## monoclinic ordered Sc0.125Al0.875N in Cm, interstitial Ta, ordered alloy
DD-RSH-CAM results
distance from the Ta atom to its nearest neighbour, N (charge 0): 2.05 Å

## monoclinic ZrO2 in P21/c, Se on O's site, charge +3, spin 1/2, on the O site with 3 Zr at a mean 2.09 Å, about C1 symmetry, nucleus: Se with 2 O at 1.90 to 2.04 Å and 4 Zr at 2.58 to 3.03 Å, part of the defect and with the most spin
HSE06 results
remark: this charge is never the stable one; the isotropic part lacks core polarization; in a test radical the isotropic part was over 25% off the all-electron value
isotropic ⁷⁷Se hyperfine coupling a: 869 MHz
axial ⁷⁷Se hyperfine coupling b (A∥ = a + 2b): 278 MHz

## I in place of one Ti atom 3.1 Å below the Si/Ti-terminated TiSi(210) surface, axes b < c < a, I relaxes off the site
BEEF-vdW on rescaled rev-vdW-DF2 geometries results
remark: the same calculation in rev-vdW-DF2 missed its lab check on pure metals; metastable, as a structure with a displaced host atom lies lower
substitution energy (I taken from gaseous HI minus ½ H2, Ti returned to solid Ti): 5.52 eV
segregation energy (from the like site 5.1 Å deep, negative if this site is favored): -1.06 eV

## orthorhombic rhodium silicide (RhSi) in Pnma, Ni diffusion via vacancies, at a Si lattice site with a paired Si vacancy, cell axes ordered b < a < c
PBEsol on r2SCAN geometries results
remark: not checked against measurements
solute-vacancy binding energy (positive if they attract): 0.14 eV

## H-terminated Si(111) (one H per surface Si) after addition of 3.5 HCl per nm², recoil ejection of H from the surface, PKA: H with 1 H–Si bond to the surface, depth from topmost atom: 0.20 Å, direction: outward normal, cell: 1.15 nm², temperature: 0 K
PBEsol on r2SCAN geometries results
remark: the same calculation in r2SCAN missed its lab check on differences between elements' cohesive energies
frozen-atom removal energy (to take neutral H far away with every atom frozen): 3.86 eV

## cubic yttrium oxide, Si–Zr complex (Si(Y)–Zr(Y)), charge +1, spin 1/2, on the Y site with 6 O at a mean 2.28 Å and the Y site with 6 O at a mean 2.28 Å, about C1 symmetry, nucleus: O with 4 Y at 2.24 to 2.31 Å, 4.25 Å from the atom with the most spin
r2SCAN on HSE06 geometries results
remark: this charge is never the stable one
quadrupole coupling eQVzz/h of ¹⁷O: -1.02 MHz
net spin on the atom (in its Voronoi cell): 0.043 electrons

## cubic trinickel silicide (Ni3Si) in Pm-3m, Fe at the Si position, rich limits from the elemental reference phases or the onset of spontaneous vacancy formation, neglecting secondary compound phases
optB86b-vdW on r2SCAN geometries results
remark: not checked against measurements
solution energy (Ni-rich, Fe from bulk Fe): 0.10 eV
solution energy (Si-rich, Fe from bulk Fe): 1.90 eV

## h-BN in P63/mmc, C on N's site next to Si on B's site, at the measured lattice, charge +1, spin 1/2, about Cs symmetry, nucleus: N with 3 B at 1.43 to 1.46 Å, 2.47 Å from the atom with the most spin, mean of 2 alike
DD-PBE0 on HSE06 geometries results
isotropic ¹⁴N hyperfine coupling a: 2.77 MHz
axial ¹⁴N hyperfine coupling b (A∥ = a + 2b): 1.86 MHz
quadrupole coupling eQVzz/h of ¹⁴N: -0.50 MHz
net spin on the atom (in its Voronoi cell): 0.033 electrons

## the reaction Al(C2H5)Cl2* → Al(C2H5)Cl* + Cl* on Al-terminated Ni2Al3(10-11)
optB88-vdW//rev-vdW-DF2 results
remark: the same calculation in rev-vdW-DF2 missed its lab check
activation barrier from the adsorbed reactant: 0.37 eV
energy of the transition state relative to the gas-phase reactant: -2.14 eV

## the first transition state in the aqueous cleavage of the Si-O bond of Si(OH)2F-OSiH3 (a cluster model of SiO2) by HF2⁻, 4 further explicit waters, etchant at 1 mol/L, associative path; at this point: Si-F forms
ωB97M-V/SMD//B3LYP-D4 results
Si-O Wiberg bond order (bond to the leaving group): 0.71
intrinsic atomic orbital charge on the central Si: 1.96 e
intrinsic atomic orbital charge on the leaving O: -1.02 e
Si-F Wiberg bond order (forming bond): 0.17

## a-InGaO (In:Ga = 2:1), O atom (neighbours Ga at 1.80 Å (which has 4 O), Ga at 1.82 Å (4 O), In at 2.20 Å (6 O); 2.54 Å from the defect) at an O vacancy (charge +2; the missing O was bonded to 1 In and 2 Ga; nearest metals Ga at 2.6 Å, In at 2.7 Å, In at 2.9 Å, Ga at 2.9 Å and Ga at 3.5 Å)
r2SCAN with a full core hole results
remark: such values missed their lab check; a learned potential made the glass; includes a lasting rearrangement of the glass
shift of the onset of the O K-edge absorption (relative to the same atom without the defect): -0.56 eV
shift of the centroid of the O K-edge absorption (relative to the same atom without the defect): 0.04 eV

## freestanding (001)-oriented monoclinic HfO2 (P21/c) thin film with a thickness of 6 cation layers, 2×1 cell, bare, 2 Dy and 1 V_O per 53 Å² cell with Dy substituted for Hf, dopants in the outermost cation layer
PBEsol on r2SCAN+rVV10 geometries results
remark: the same calculation in r2SCAN+rVV10 missed its lab check
segregation energy from the film's middle (negative if favorable): -1.042 eV per Dy

## RhCl(PF3)2 on Si/Rh(211) at an Si precoverage of 4.5 atoms/nm², slab area 1.78 × 10⁻¹⁴ cm² per cell
RPBE//rev-vdW-DF2 results
remark: the same calculation in rev-vdW-DF2 missed its lab check on clean surfaces; a bond is so stretched that an adsorbate may be little more than its pieces; it may split as it lands
adsorption energy (negative if bound): -2.50 eV

## zinc blende ZnO with S on 4.17% of the anion sites, unstrained Zn48O46S2 supercell
r2SCAN+rVV10 results
remark: not checked against measurements
energy relative to the wurtzite phase: 16.2 meV per formula unit

## amorphous InGaZnO4 surface with 6.9 OH groups per square nanometer, reaction O-H* + InCp → O-In* + CpH (first ligand exchange), simulation box cross-sectional area: 1.16 nm2
rev-vdW-DF2//r2SCAN+rVV10 results
remark: not checked against measurements; one patch of a glass that a learned potential made
reaction energy (from the separated reactants to the separated products): -0.29 eV
reaction energy (from the separated reactants to the adsorbed products, before desorption): -0.73 eV
desorption energy of the gaseous product: 0.44 eV

## three-step thermal ALD cycle (TiF4 / SiH4 / H2) depositing TiSi2 on Si-terminated C49-TiSi2(021) with axes a < c < b, doses: 10 Pa for 2 s then 100 Pa for 10 s then 100 Pa for 10 s, with 5 s purges
a mean-field microkinetic model on r2SCAN+rVV10//rev-vdW-DF2 (worse than guessing on published processes) results
remark: this model missed its lab check; some by-products' volatility is assumed; self-limited growth
net Si growth per cycle (200 °C): 0.65 atoms/nm²
net Ti growth per cycle (200 °C): 0.33 atoms/nm²
net Si growth per cycle (300 °C): 7.5 atoms/nm²
net Ti growth per cycle (300 °C): 3.8 atoms/nm²

## rutile germanium dioxide in P4_2/mnm, Fe at the Ge position, μ_tot(q = 0) = 4 μB, μ_tot(q = -1) = 5 μB, q = 0 in a metastable atomic configuration
r2SCAN + one-dimensional multiphonon theory with HSE06 coupling results
remark: a lower electronic state was found; other routes probably dominate; such values missed their lab check badly, and real capture can be far faster
direct multiphonon capture cross-section at 300 K (electron capture at charge 0): 8.8e-22 cm²
direct multiphonon capture cross-section at 300 K (hole capture at charge -1): 3.4e-21 cm²

## 4H-silicon carbide, Si–Ti complex (Si(C)–Ti(Si)), 4H polytype, charge -1, spin 1/2, on the quasi-cubic site of C and the quasi-cubic site of Si, about Cs symmetry, nucleus: Ti with 4 C at 1.98 to 2.36 Å and 3 Si at 2.35 to 2.64 Å, part of the defect and with the most spin
r2SCAN on HSE06 geometries results
remark: transition-metal guests' couplings missed their lab check; a mean over unlike nuclei or directions; the orbital term is left out, and may be large; in a test radical the isotropic part was over 25% off the all-electron value
axial ⁴⁷Ti hyperfine coupling b (A∥ = a + 2b): 7.77 MHz

## the reaction Ru(dmpd)* → Ru* + dmpd* on Ru(10-15) precovered with 13.3 O per nm², 1.35 nm² cell, dmpd: 2,4-dimethylpentadienyl
harmonic transition-state theory on RPBE//rev-vdW-DF2 results
remark: the surface itself rearranges; the layer rearranges into a higher form than its reference, and a lower one may exist; the search may have missed a lower arrangement of the layer; only an estimate, as no saddle converged
log10 of the forward rate constant in s⁻¹ (200 °C): -15.3
log10 of the forward rate constant in s⁻¹ (300 °C): -10.3
log10 of the forward rate constant in s⁻¹ (400 °C): -6.8

## interstitial Fe in amorphous Si3N4, total cell charge +3, mean over cells of the lowest-energy site
r2SCAN results
remark: this method missed its lab check; a learned potential made the glass; charge or spin leaves the guest in some cells; the guest binds to a flaw of the glass in some cells
distance from Fe to its nearest atom: 1.93 Å

## cubic Al1 Os1 in Pm-3m, substrate-free layer, 3.15 nm thick, parallel to the (100) plane, 21 atomic layers, Al-terminated on both sides, T = 300 K, transport along [011]
PBEsol on rescaled r2SCAN geometries results
remark: not checked against measurements
ballistic conductance per width: 47.6 G₀/nm
ballistic conductance per cross-sectional area: 1.17 ×10¹⁵ S/m²
ratio to the bulk's ballistic conductance per area: 0.856
ratio to the bulk's conductivity (at the same constant relaxation time): 0.817

## a shorted capacitor of polar (Pca21) Hf0.5Zr0.5O2 (001) between Ti-ended TiN(111) electrodes, 8 cation planes thick, ordered alloy, rock-salt TiN strained to fit the film, abrupt single-domain model, polarization counted from cubic fluorite, with Ti in place of all the outermost cations at its top interface, polarized away from the top interface
PBEsol with a finer k-mesh on r2SCAN+rVV10 geometries results
remark: the same calculation in HSE06 missed its lab check; the film became distorted at an interface
electron barrier (interface that the polarization points toward): 0.34 eV

## Ti2AlN in P63/mmc, Pt migration by the interstitial mechanism
r2SCAN results
Bader charge of Pt (in the lowest state): -3.61 e
magnetic moment of Pt (in the lowest state): 0 μB
relaxation volume (in the lowest state): 15.7 Å³
shortest Pt-Al distance (in the lowest state): 2.27 Å
shortest Pt-Ti distance (in the lowest state): 2.81 Å

## clean Ta(110), C atom (in C8H10O2Ru; bonded to 2 H, C and Ru; one of 2 alike) of the adsorbed product of the step Ru(dmbd)(CO)3 → Ru(dmbd)(CO)2* + CO* (dmbd = 2,3-dimethylbutadiene), at a coverage of 0.81/nm²
r2SCAN ΔSCF on r2SCAN+rVV10 geometries results
remark: not checked against measurements; the product may have lower forms
core-level C 1s binding-energy shift (relative to C bonded to 2 H, C and Ru in gaseous Ru(dmbd)(CO)3, after adding the adsorbate-free surface's work function): -1.59 eV
initial-state part of the C 1s shift (relative to C bonded to 2 H, C and Ru in gaseous Ru(dmbd)(CO)3, after adding the adsorbate-free surface's work function): 0.57 eV